Calculated properties

- Mn2NiSn [P4/mmm]: HISS (remark: doubtful: it relaxed to a cell whose proportions differ from the given one's by over 8%) volume 17.2 Å³/atom
- monoclinic Zn4TeSSe2 [Cm, monoclinic], -1.2% uniaxial strain along [010]: PET-OMat-S (machine-learned potential) volume 24.0 Å³/atom